Calculated properties

CePtGa2 (Cmcm, #63) / PET-OMat-S (machine-learned potential) (remark: without LO-TO splitting) / highest optical phonon frequency at Γ 213 cm^-1
aluminum tetraoxycarbide (Al4CO4) (Cmc21, #36), +1.5% uniaxial strain along [001], other dimensions held / HSE06@PBE / calculated electronic band gap 5.03 eV